Computed values

| compound | system | method | remark | specific resistance added to the clean boundary's [fΩ m²] | specific resistance [fΩ m²] | mean electron reflection probability [%] | Landauer conductance per area [×10¹⁵ S/m²] |
|---|---|---|---|---|---|---|---|
| B occupying Si sites at a symmetric tilt boundary in C11b MoSi2 (boundary plane (112), tilt axis [1-10]) | 1.22 solute atoms per nm² | LAK + Landauer transport | the same calculation in r2SCAN missed its lab check on pure metals' clean boundaries; may not be converged; sensitive to the cell, as the crystal has few channels | 7.6 | 24.0 | 73.6 | 0.03071 |
| Si at the Σ = 5 (210)[001] symmetric tilt grain boundary in bcc Mo | substituting for Mo, 1.13 solute atoms per nm² | PBEsol + Landauer transport | the same calculation in r2SCAN missed its lab check on pure metals' clean boundaries; may not be converged | -0.006 | 0.901 | 53.0 | 0.5883 |